First-principles data

| Formula | Theory | Remark | Diffusion barrier of interstitial N along [-111] [eV] | Diffusion barrier of interstitial N along [1-45] [eV] |
|---|---|---|---|---|
| N solute diffusion along the fcc-Ir Σ7 (321)/[-111] symmetric tilt GB | r2SCAN | this method missed its lab check | 1.05 | 1.26 |